According to DFT-PBEsol, HfSc2PdCu2Zn3 [Amm2] has a mean atomic volume of 15.9 Å3/atom.